Calculated properties

## orthorhombic Sn(AsO$_{4}$)F in #62
DFT (r2SCAN) results
field gradient Vzz (F): 14.4 ×10²¹ V/m²
field gradient's asymmetry (F): 0.21

## trigonal Pt$_{2}$SnSe$_{3}$ in #164
DFT (r2SCAN) results
field gradient Vzz (Sn): -6.02 ×10²¹ V/m²
field gradient's asymmetry (Sn): 0.00
field gradient Vzz (Se): -6.49 ×10²¹ V/m²
field gradient's asymmetry (Se): 0.99

## orthorhombic Y$_{12}$Co$_{5}$Bi in #71
DFT (r2SCAN) results
field gradient Vzz (Bi): 7.17 ×10²¹ V/m²
field gradient's asymmetry (Bi): 0.34
quadrupole coupling size (Bi): 73.2 MHz
highest NQR line (Bi): 12.1 MHz

## orthorhombic HfPd$_{2}$Zn in #59
DFT (r2SCAN) results
field gradient Vzz (Hf): 4.16 ×10²¹ V/m²
field gradient's asymmetry (Hf): 0.47
quadrupole coupling size (Hf): 339 MHz
highest NQR line (Hf): 71.0 MHz
field gradient Vzz (Pd): 2.36 ×10²¹ V/m²
field gradient's asymmetry (Pd): 0.82

## Ti3GeC2 in P63/mmc
DFT (r2SCAN) results
field gradient Vzz (Ge): -21.4 ×10²¹ V/m²
field gradient's asymmetry (Ge): 0.00
quadrupole coupling size (Ge): 101 MHz
highest NQR line (Ge): 16.9 MHz
field gradient Vzz (C): 0.34 ×10²¹ V/m²
field gradient's asymmetry (C): 0.00

## hexagonal La$_{3}$FeGaS$_{7}$ in #173
DFT (r2SCAN) results
field gradient Vzz (La): 11.2 ×10²¹ V/m²
field gradient's asymmetry (La): 0.79
quadrupole coupling size (La): 55.9 MHz
highest NQR line (La): 11.2 MHz
field gradient Vzz (Fe): 15.5 ×10²¹ V/m²
field gradient's asymmetry (Fe): 0.10

## rhombohedral La$_{4}$ZrN$_{4}$ in #166
r²SCAN+rVV10 results
field gradient Vzz (Zr): 3.91 ×10²¹ V/m²
field gradient's asymmetry (Zr): 0.00
quadrupole coupling size (Zr): 16.6 MHz
highest NQR line (Zr): 4.99 MHz

## rhombohedral VPt$_{2}$Al$_{4}$ in #166
DFT (r2SCAN) results
field gradient Vzz (V): -0.70 ×10²¹ V/m²
field gradient's asymmetry (V): 0.00
quadrupole coupling size (V): 0.884 MHz
highest NQR line (V): 0.190 MHz

## TaSb in P4/nmm
r²SCAN+rVV10 results
field gradient Vzz (Ta): 5.28 ×10²¹ V/m²
field gradient's asymmetry (Ta): 0.00
quadrupole coupling size (Ta): 405 MHz
highest NQR line (Ta): 86.8 MHz
field gradient Vzz (Sb): 6.65 ×10²¹ V/m²
field gradient's asymmetry (Sb): 0.00

## Cs2Cd2SnTe4 in C2/m
r²SCAN+rVV10 results
field gradient Vzz (Sn): 10.5 ×10²¹ V/m²
field gradient's asymmetry (Sn): 0.02

## Tl2Ag2ThTe4 in C2/m
r²SCAN+rVV10 results
field gradient Vzz (Tl): 4.73 ×10²¹ V/m²
field gradient's asymmetry (Tl): 0.62
field gradient Vzz (Ag): 1.08 ×10²¹ V/m²
field gradient's asymmetry (Ag): 0.54
field gradient Vzz (Th): 11.3 ×10²¹ V/m²
field gradient's asymmetry (Th): 0.32

## orthorhombic Sr$_{7}$Al$_{3}$N$_{2}$ in #65
DFT (r2SCAN) results
field gradient Vzz (N): 1.27 ×10²¹ V/m²
field gradient's asymmetry (N): 0.95
quadrupole coupling size (N): 0.626 MHz
highest NQR line (N): 0.618 MHz